r²SCAN+rVV10 run on amorphous SiO2 with 4.1 F per nm², etch step (*O)SiF3 + HF(g) + HF(g) → *OH + HF(g) + SiF4(g) (HF breaking the last Si-O back bond, with a second HF as the proton's relay; once the site has reacted with 2 HF), at the Si that starts bonded to F at 1.56, F at 1.57, F at 1.57 and O at 1.60 Å, whose 1.60 Å bond breaks, 1.45 nm² cell (remark: one patch of a glass that a learned potential made; one site of one small amorphous model; the surface is metastable, as it has a lower form) finished: change in the cell's outward dipole (at the transition state, from the surface before the step) = 0.16 e Å, change in the cell's outward dipole (after the step, with any gaseous product gone, from the surface before the step) = 0.17 e Å